M-phase (P21/c) ZrO$_2$ (010) film with 6 layers of metal ions and vacuum on both sides, adsorbate density 4 H$_2$O/27 Å² on each face
functional: r²SCAN+rVV10
remark: this method missed its lab check
surface energy σ (mean of both faces, relative to the crystal and free H2O at 0 K): -1.1 J/m2
adsorption energy per H$_2$O relative to the bare film (negative if favorable): -1.122 eV

substrate-free HfO$_2$ film 2 cation layers thick, cut parallel to the (111) plane of the cubic Fm-3m crystal, unpassivated
functional: HSE06 on r²SCAN+rVV10 geometries
remark: not checked against measurements
surface energy σ (mean of both faces): 0.9 J/m2
relative energy ΔE referenced to monoclinic P21/c bulk: 888.2 meV per cation
energy of the uncleaved crystal above the bulk monoclinic phase (space group P21/c): 237.2 meV per cation
size of the vacuum-level shift from one face to the other: 0.00 eV

WSi$_2$(100) surface (space group #139), axes: 3.2 × 3.2 × 7.9 Å
functional: optB88-vdW//rev-vdW-DF2
remark: not checked against measurements
surface energy σ: 2.7 J/m2

substrate-free Hf$_{0.5}$Zr$_{0.5}$O$_2$ film 3 cation layers thick, cut parallel to the (110) plane of the non-polar Pbcn crystal, hkl relative to a 5.0 Å × 5.7 Å × 5.2 Å cell, alternating Hf and Zr cation planes, unpassivated
functional: r²SCAN on r²SCAN+rVV10 geometries
remark: not checked against measurements
surface energy σ (mean of both faces): 1.5 J/m2
relative energy ΔE referenced to monoclinic P21/c bulk: 734.0 meV per cation
energy of the uncleaved crystal above the bulk monoclinic phase (space group P21/c): 107.5 meV per cation
size of the vacuum-level shift from one face to the other: 0.00 eV